Simulation summary

| Crystal | Space group | Functional | Result |
|---|---|---|---|
| Ir1 Ni1 Y3 | C2/m | r²SCAN | NN Ni–Ni separation 2.45 Å; closest Ni–Ir contact distance 2.66 Å; closest Y–Ir contact distance 2.78 Å; closest Y–Ni contact distance 2.80 Å |
| Cu1 Ga1 O4 Rh1 | Imma | r2SCAN+U | closest Cu–O contact distance 1.95 Å; closest Ga–O contact distance 1.97 Å; closest Rh–O contact distance 2.03 Å |
| B2 C1 Mn2 Y2 | C2/m | r²SCAN | closest Mn–C contact distance 1.85 Å; closest Mn–B contact distance 2.05 Å; closest Y–C contact distance 2.49 Å |
| C12H12N2OS | P21 | r2SCAN+rVV10 | closest H–N contact distance 1.02 Å; closest C–H contact distance 1.08 Å; closest C–N contact distance 1.33 Å; closest C–O contact distance 1.33 Å; NN C–C separation 1.38 Å; closest C–S contact distance 1.67 Å |
| Cs1 F6 Hg1 Rb2 | P21/c | r²SCAN | closest Hg–F contact distance 2.10 Å; closest Rb–F contact distance 2.72 Å; closest Cs–F contact distance 2.87 Å |
| Ca1 Co1 O3 | P21/m | r2SCAN+U | closest Co–O contact distance 1.86 Å; closest Ca–O contact distance 2.31 Å |
| F8 K2 Zn3 | C2/m | r²SCAN | closest Zn–F contact distance 2.00 Å; closest K–F contact distance 2.56 Å |
| C3 P3 Ta4 Zr2 | C2/c | r²SCAN | closest Ta–C contact distance 2.23 Å; closest Zr–C contact distance 2.30 Å; closest Ta–P contact distance 2.59 Å |
| Al2 Cu1 Pd1 | Fm-3m | r²SCAN | closest Cu–Al contact distance 2.60 Å; closest Pd–Al contact distance 2.60 Å |
| Ga2 Mg3 Pt1 Y3 | P-62m | r²SCAN | closest Mg–Pt contact distance 2.77 Å; closest Mg–Ga contact distance 2.84 Å; closest Y–Pt contact distance 3.00 Å |
| La1 Sc2 Y4 | P1 | r²SCAN | closest Y–Sc contact distance 3.11 Å; NN Y–Y separation 3.41 Å; closest La–Y contact distance 3.49 Å; closest La–Sc contact distance 3.50 Å |
| SrAgSb | P-62m | r2SCAN+rVV10 | closest Ag–Sb contact distance 2.98 Å; closest Sr–Sb contact distance 3.26 Å |
| Ba4 Cu1 Ir2 Zn1 | P-6m2 | r2SCAN+rVV10 | closest Ir–Cu contact distance 2.53 Å; closest Ir–Zn contact distance 2.53 Å; closest Ba–Ir contact distance 3.23 Å |
| Am1 K3 O8 P2 | P21/m | r²SCAN | closest P–O contact distance 1.52 Å; closest Am–O contact distance 2.33 Å; closest K–O contact distance 2.64 Å |
| Al1 Au6 Cu2 | Fmmm | r²SCAN | closest Cu–Au contact distance 2.65 Å; closest Au–Al contact distance 2.67 Å |
| Cs2GeI2Br4 | I4/mmm | r2SCAN+rVV10 | closest Ge–Br contact distance 2.52 Å; closest Ge–I contact distance 2.72 Å; closest Cs–Br contact distance 3.83 Å |
| Br2 Cl4 Pt1 Rb2 | I4/mmm | r2SCAN+rVV10 | closest Pt–Cl contact distance 2.33 Å; closest Pt–Br contact distance 2.48 Å; closest Rb–Cl contact distance 3.53 Å |
| Bi7 C12 Fe8 La21 | Fm-3m | r²SCAN | closest Fe–C contact distance 1.96 Å; closest La–C contact distance 2.56 Å; closest La–Bi contact distance 3.45 Å |
| YVCo2Sb2 | Pmn21 | r²SCAN | closest V–Co contact distance 2.18 Å; closest Co–Sb contact distance 2.46 Å; closest Y–Co contact distance 2.74 Å |
| Be2 K2 O9 Si3 | P21/c | r²SCAN | closest Be–O contact distance 1.58 Å; closest Si–O contact distance 1.59 Å; closest K–O contact distance 2.70 Å |
| Al1 Cu3 | R-3m | r²SCAN | closest Cu–Al contact distance 2.50 Å; NN Cu–Cu separation 2.50 Å |
| CrNi6Sn | P4/mmm | r²SCAN | closest Cr–Ni contact distance 2.48 Å; NN Ni–Ni separation 2.48 Å; closest Ni–Sn contact distance 2.56 Å |
| Cr1 K1 O6 Te1 | P312 | r²SCAN | closest Cr–O contact distance 1.86 Å; closest Te–O contact distance 1.93 Å; closest K–O contact distance 2.77 Å |
| Co1 Ru1 Si1 | P4/nmm | r²SCAN | closest Co–Si contact distance 2.33 Å; closest Ru–Si contact distance 2.36 Å |
| Ag7 Mg2 Sr3 | R-3m | r²SCAN | closest Mg–Ag contact distance 2.80 Å; NN Ag–Ag separation 2.90 Å; closest Sr–Ag contact distance 3.39 Å; closest Sr–Mg contact distance 3.43 Å |
| Au1 Ge1 Tm1 | P63mc | r²SCAN | closest Au–Ge contact distance 2.62 Å; closest Tm–Au contact distance 2.93 Å |
| CaPdSi3 | I4mm | r²SCAN | closest Pd–Si contact distance 2.40 Å; closest Ca–Si contact distance 3.14 Å |
| In2 La3 Pd4 | C2/m | r²SCAN | closest Pd–In contact distance 2.75 Å; NN Pd–Pd separation 2.80 Å; closest La–Pd contact distance 2.93 Å |
| Au1 O4 Pd2 | I41/a | r²SCAN | closest Pd–O contact distance 1.98 Å; closest Au–O contact distance 2.00 Å |
| Br5 Ca1 Fe1 Tl1 | C2/c | r2SCAN+U+rVV10 | closest Fe–Br contact distance 2.46 Å; closest Ca–Br contact distance 2.77 Å; closest Tl–Br contact distance 3.18 Å |
| Zr2VGa2 | P4/mbm | r²SCAN | NN Ga–Ga separation 2.49 Å; closest Zr–Ga contact distance 2.72 Å; closest V–Ga contact distance 2.75 Å |
| Cs2NaDyBr6 | Fm-3m | r2SCAN+rVV10 | closest Dy–Br contact distance 2.76 Å; closest Na–Br contact distance 2.84 Å; closest Cs–Br contact distance 3.96 Å |